Simulation summary

Calculations on monoclinic In3Se2S (Cm, #8) with PET-OMAD-S+D3(BJ) (machine-learned potential) yield a volume of 26.4 Å³ per atom.
Calculations on TiRuO4 (Cmmm) with SevenNet-0 (machine-learned potential) yield a volume of 10.8 Å³ per atom.
Calculations on L12 CuNi3 with PBE yield a volume of 11.1 Å³ per atom.
Calculations on rhombohedral CdZn2O3 (R3, #146) with PBEsol yield a volume of 13.1 Å³ per atom.